At the r2SCAN meta-GGA level, CuAuSn$_{8}$ in C222, orthorhombic shows a calculated density of 8.123 g/cc, a mean NN distance of 2.796 Å, a unit-cell edge length a of 6.409 Å, a lattice constant b of 12.00 Å, a unit cell dimension c of 6.434 Å and a mean Cu-site bond distance (CN = 8) of 2.787 Å.
At the rVV10 level, PdTe2 in Pa-3 (remark: without LO-TO splitting) shows a top zone-centre optical mode of 146 cm^-1.
According to DFT (PBE), tetragonal ZrOS in P4/nmm, tetragonal ((001) biaxial strain, ε = +2%) has an ε$_{zz}$ (z normal to the (001) plane) of -1.500 %.
At the vdW-DF-C09 level, In$_{2}$PSb in P3m1, trigonal shows a DOS within ~0.2 eV of E$_{F}$ of 0.057 states/eV per atom.
According to DFT (PBE), BaSe in Fm$\bar{3}$m, cubic (in the unit cell of BaTe) (remark: without LO-TO splitting) has a top zone-centre optical mode of 55 cm^-1.
At the BLYP level, CoNi$_{2}$B$_{3}$ in Cmcm, orthorhombic shows a mean atomic volume of 8.4 Å³ per atom.
At the DFT (PBE) level, SnF$_{2}$ in P4$_{1}$2$_{1}$2, tetragonal (uniaxially strained by +1.6% along [100]) shows a frequency of the lowest Γ-point optical mode (negative values denote imaginary frequencies) of 31.55 cm^-1.
According to TPSS, an isolated sheet of AsSbSeTe$_{2}$ (remark: doubtful) has an ionization potential of 4.79 eV.
According to PET-MAD-S 1.6 (machine-learned potential), Na$_{2}$LiClBr$_{2}$ in P3m1, trigonal (remark: without LO-TO splitting) has a top zone-centre optical mode of 299 cm^-1.
According to r2SCAN+SOC, TaZn$_{2}$ in Fd$\bar{3}$m, cubic (uniaxially strained by -0.5% along [111]) has a total DOS at the Fermi energy of 0.384 states/eV per atom, a strain energy of 0.295 meV per atom and a σ$_{uniaxial}$ (tensile > 0) of -1.327 GPa.
According to DFT (PBE), W2MoO9 in Cmmm (+1.5% shear strain between [100] and [010]) (remark: doubtful) has a hole effective mass (harmonic mean over directions) of 1.759 mₑ.
At the DFT (PBEsol) level, HfTiN$_{2}$ in C2, monoclinic ((001) plane strained biaxially by +2.4%, remaining dimensions unchanged) (remark: doubtful) shows a strain energy of 23.13 meV per atom.